First-principles data

the transition state of the gas-phase oxygen transfer RuH2(PF3)3 + N2O → RuH2(O)(PF3)3 + N2, singlet path; ωB97X-D3(BJ); magnitude of the imaginary vibrational frequency 739 cm⁻¹; net charge of the first reactant fragment from Hirshfeld population analysis 0.02 e
transition state of the gas-phase protolysis Pt(MeCp)(CH3)3 + (CH3)2NNH2 → Pt(CH3N(CH3)NH)(MeCp)(CH3)2 + CH4, singlet reaction channel; ωB97X-D3(BJ); magnitude of the imaginary vibrational frequency 1557 cm⁻¹; net charge of the first reactant fragment from Hirshfeld population analysis -0.09 e
transition state of the gas-phase protolysis Pt(CH3)2(NH2)Cp + NH3 → Pt(CH3)(NH2)2Cp + CH4, singlet reaction channel; ωB97X-D3(BJ); magnitude of the imaginary vibrational frequency 1402 cm⁻¹; platinum–hydrogen interatomic distance for the additional bond joining the reactants 1.91 Å; Mayer bond order (MBO) of the additional Pt–H bond linking the reactants 0.13; net charge of the first reactant fragment from Hirshfeld population analysis 0.07 e
transition state of the gas-phase ligand exchange Ti(CH3)2Cp2 + SiH2Cl2 → Ti(CH3)Cp2Cl + SiH2ClCH3, singlet reaction channel; ωB97X-D3(BJ); magnitude of the imaginary vibrational frequency 96 cm⁻¹; net charge of the first reactant fragment from Hirshfeld population analysis 0.55 e
transition state of the gas-phase protolysis TaCp(CO)4 + HCOOH → Ta(HCOO)(CO)4 + CpH, singlet reaction channel; ωB97X-D3(BJ); magnitude of the imaginary vibrational frequency 1410 cm⁻¹; net charge of the first reactant fragment from Hirshfeld population analysis 0.07 e
transition state of the gas-phase protolysis TaH(NH2)2Cp2 + NH3 → Ta(NH2)3Cp2 + H2, singlet reaction channel; ωB97X-D3(BJ); magnitude of the imaginary vibrational frequency 1150 cm⁻¹; tantalum–hydrogen interatomic distance for the additional bond joining the reactants 2.04 Å; Mayer bond order (MBO) of the additional Ta–H bond linking the reactants 0.21; net charge of the first reactant fragment from Hirshfeld population analysis 0.03 e
gas-phase TS for protolytic formation of SiHI₂OCH₂CH₃ from SiH₂I₂ and CH₃CH₂OH with release of H₂, singlet reaction channel; ωB97X-D3(BJ); magnitude of the imaginary vibrational frequency 1374 cm⁻¹; silicon–hydrogen interatomic distance for the additional bond joining the reactants 1.89 Å; Mayer bond order (MBO) of the additional Si–H bond linking the reactants 0.18; net charge of the first reactant fragment from Hirshfeld population analysis -0.16 e
transition state of the gas-phase insertion Ru(CH3)Cp(CO)2 + SiF2 → Ru(SiF2CH3)Cp(CO)2, singlet channel, step 1 out of 2; ωB97X-D3(BJ); magnitude of the imaginary vibrational frequency 194 cm⁻¹; net charge of the first reactant fragment from Hirshfeld population analysis 0.12 e